Computed values

PBE0-D3(BJ) predicts that the gas-phase reaction ReCp(CO)2(N2) → ReCp(CO)2 + N2 has a d(Re-N) to the leaving ligand in the reactant of 1.967 angstrom, an overall Wiberg-Mayer bond order between the leaving ligand and the rest of the complex of 0.71, a relaxed stretching force constant of the bond being broken of 270 N/m, a q_Bader(leaving ligand) in the reactant of -0.28 e and a vertical bond dissociation energy, electronic energy only of 183 kJ/mol.